Calculated properties

formula & space group & functional & calculated VBM–CBM gap [eV] \\
\hline
HgTlSbTe₃ & #36 & r2SCAN+rVV10 & 0.38 \\